When hexagonal LaGd3 intermetallic (space group P63/mmc, No. 194) is calculated with r2SCAN+rVV10, the elongation of the Wulff shape is 1.01, the flatness of the equilibrium crystal shape is 1, the surface area fraction of the dominant form on the equilibrium crystal shape is 47 %, the area-averaged γ of the equilibrium crystal shape (ECS) is 1.04 J/m2, the formation energy of a 5 nm nanoparticle is 0.299 eV/atom and the ECS sphericity is 0.95.
We ran r2SCAN+rVV10 on tetragonal tin telluride Sn3Te (space group P4/mmm, No. 123) and found that its elongation of the Wulff shape is 1.02, its flatness of the equilibrium crystal shape is 1, its area-averaged γ of the equilibrium crystal shape (ECS) is 0.49 J/m2, its formation energy of a 5 nm nanoparticle is 0.041 eV/atom, its ECS sphericity is 0.93 and its area fraction of {001} facets in the Wulff shape is 17 %.
We ran r2SCAN+rVV10 on orthorhombic zirconium tantalum carbide ZrTa2C3 (space group Immm, No. 71) and found that its elongation of the Wulff shape is 1, its flatness of the equilibrium crystal shape is 1.01, its area-averaged γ of the equilibrium crystal shape (ECS) is 2.02 J/m2, its formation energy of a 5 nm nanoparticle is -0.624 eV/atom and its ECS sphericity is 0.81.
We ran r2SCAN+rVV10 on Rb2BeSiTe2Se2 (space group C2/c) and found that its elongation of the Wulff shape is 1, its flatness of the equilibrium crystal shape is 1.44, its surface area fraction of the dominant form on the equilibrium crystal shape is 29 %, its area-averaged γ of the equilibrium crystal shape (ECS) is 0.30 J/m2, its formation energy of a 5 nm nanoparticle is -0.836 eV/atom and its ECS sphericity is 0.90.
We ran r2SCAN on Zr3GaN (space group Cmcm) and found that its elongation of the Wulff shape is 1.05, its flatness of the equilibrium crystal shape is 1.02, its surface area fraction of the dominant form on the equilibrium crystal shape is 35 %, its area-averaged γ of the equilibrium crystal shape (ECS) is 1.96 J/m2, its formation energy of a 5 nm nanoparticle is -0.920 eV/atom and its ECS sphericity is 0.94.
When Ta35AgTe5Se5 (space group P2) is calculated with r2SCAN+rVV10, the elongation of the Wulff shape is 1, the flatness of the equilibrium crystal shape is 5.4, the surface area fraction of the dominant form on the equilibrium crystal shape is 74 %, the area-averaged γ of the equilibrium crystal shape (ECS) is 0.72 J/m2, the formation energy of a 5 nm nanoparticle is -0.046 eV/atom and the ECS sphericity is 0.58.
When orthorhombic CaNbO3 is calculated with r2SCAN, the elongation of the Wulff shape is 1.03, the flatness of the equilibrium crystal shape is 1.08, the surface area fraction of the dominant form on the equilibrium crystal shape is 19 %, the area-averaged γ of the equilibrium crystal shape (ECS) is 1.37 J/m2, the formation energy of a 5 nm nanoparticle is -2.929 eV/atom and the ECS sphericity is 0.96.
When Zr3Al3N (space group Fd-3m) is calculated with r2SCAN, the elongation of the Wulff shape is 1, the flatness of the equilibrium crystal shape is 1, the surface area fraction of the dominant form on the equilibrium crystal shape is 29 %, the area-averaged γ of the equilibrium crystal shape (ECS) is 1.81 J/m2, the formation energy of a 5 nm nanoparticle is -0.713 eV/atom and the ECS sphericity is 0.97.
We ran r2SCAN on monoclinic ScTa24As16S16 (space group Pm, No. 6) and found that its elongation of the Wulff shape is 1.07, its flatness of the equilibrium crystal shape is 2.73, its surface area fraction of the dominant form on the equilibrium crystal shape is 55 %, its area-averaged γ of the equilibrium crystal shape (ECS) is 0.88 J/m2, its formation energy of a 5 nm nanoparticle is -0.749 eV/atom and its ECS sphericity is 0.76.
We ran r2SCAN+rVV10 on tetragonal Ta17Se3S4 (space group P4/nmm, No. 129) and found that its elongation of the Wulff shape is 1, its flatness of the equilibrium crystal shape is 5.35, its surface area fraction of the dominant form on the equilibrium crystal shape is 73 %, its area-averaged γ of the equilibrium crystal shape (ECS) is 0.80 J/m2, its formation energy of a 5 nm nanoparticle is -0.372 eV/atom and its ECS sphericity is 0.59.
When orthorhombic scandium zirconium nitride ScZr2N3 (space group Immm, No. 71) is calculated with r2SCAN, the elongation of the Wulff shape is 1.02, the flatness of the equilibrium crystal shape is 1, the area-averaged γ of the equilibrium crystal shape (ECS) is 1.57 J/m2, the formation energy of a 5 nm nanoparticle is -1.880 eV/atom and the ECS sphericity is 0.81.
We ran r2SCAN+rVV10 on orthorhombic lanthanum gallium silicide La12GaSi5 (space group Immm, No. 71) and found that its elongation of the Wulff shape is 1.03, its flatness of the equilibrium crystal shape is 1.03, its surface area fraction of the dominant form on the equilibrium crystal shape is 31 %, its area-averaged γ of the equilibrium crystal shape (ECS) is 1.03 J/m2, its formation energy of a 5 nm nanoparticle is -0.318 eV/atom and its ECS sphericity is 0.96.